Compound & System & Theory & Remark & Result \\
\hline
(111) surface of silicon with one H atop every top-layer Si atom & etch step (*Si)GeBr3 + HF(g) → *SiH + GeBr3F(g) (HF breaking the last Ge-Si back bond), surface unit cell of 1.15 nm² & transition-state theory on HSE06-D3(BJ)//r²SCAN+rVV10 & r2SCAN+rVV10 missed its lab check on barriers; a lower path may exist & log10 of the pseudo-first-order rate constant in s⁻¹ per free site, from the gas at 1 Torr and 25 °C -35.3; log10 of the pseudo-first-order rate constant in s⁻¹ per free site, from the gas at 1 Torr and 250 °C -19.0; log10 of the pseudo-first-order rate constant in s⁻¹ per free site, from the gas at 1 Torr and 600 °C -10.1; log10 of the kinetic constant in s⁻¹ for the adsorbed molecule passing over the barrier at 25 °C -29.7; log10 of the kinetic constant in s⁻¹ for the adsorbed molecule passing over the barrier at 250 °C -12.0 \\
amorphous SiO2 surface with an OH density of 4.1 nm⁻² & etch step (*O)2Si(OH)2 + H2O(g) → (*O)Si(OH)3 + *OH (H2O breaking the Si-O back bond), Si site, starting Si-O bonds (Å): 1.60, 1.63, 1.64, 1.64, cell 1.45 nm² & transition-state theory on RPBE//r²SCAN+rVV10 & r2SCAN+rVV10 missed its lab check on barriers; a higher saddle may lie on the way; one patch of a glass that a learned potential made; one site of one small amorphous model; the surface is metastable, as it has a lower form & log10 of the pseudo-first-order rate constant in s⁻¹ per free site, from the gas at 1 Torr and 25 °C -18.0; log10 of the pseudo-first-order rate constant in s⁻¹ per free site, from the gas at 1 Torr and 250 °C -9.5; log10 of the pseudo-first-order rate constant in s⁻¹ per free site, from the gas at 1 Torr and 600 °C -4.9 \\